Compound & Functional & Remark & Log10 of the forward rate constant in s⁻¹ (200 °C) & Log10 of the forward rate constant in s⁻¹ (300 °C) & Log10 of the forward rate constant in s⁻¹ (400 °C) & Log10 of the backward rate constant in s⁻¹ (300 °C, per site at unit coverages) \\
\hline
reaction MoO(Cp)* → MoO* + (Cp)* on Mo(321) & harmonic transition-state theory on rev-vdW-DF2 & this method missed its lab check on barriers & 8.1 & 8.9 & 9.5 & 6.0 \\
reaction Ta(N(CH3)2)4* → Ta(N(CH3)2)3* + N(CH3)2* on N-terminated ε-TaN(10-11) & harmonic transition-state theory on rev-vdW-DF2 & this method missed its lab check on barriers & 12.6 & 12.6 & 12.7 & -4.0 \\